| compound | space group | case | theory | calculated band-gap energy [eV] |
|---|---|---|---|---|
| TaMoRuCo4Rh | Amm2 | -1.5% uniaxial strain along [100] | r²SCAN | 0.0 |
| Ti2CuAl2 | I4mm | +2% biaxial strain in the (001) plane | HSE | 0.0 |
| SrPbW2Se8 | I-4 | - | PBE0 | 1.9 |
| LaAsO4 | I41/amd | -3% biaxial strain in the (001) plane | HSEsol | 6.0 |